{"formula": "missing O atom near the SiO2-on-Si3N4 interface", "case": "d = 5.2 Å from interface 2 into a-SiO2, local coordination 2 × Si", "xc": "HSE06", "remark": "one site in one model; not converged with the cell's size; this method missed its lab check", "trap energy ET − EV for the +2/0 transition, with respect to the a-Si3N4 valence band [eV]": 0.46, "trap level (+2/0) below EC of a-Si3N4 [eV]": 3.99, "trap energy ET − EV for the +2/0 transition, with respect to the a-SiO2 valence band [eV]": 2.82, "trap level (+2/0) below EC of a-SiO2 [eV]": 4.65}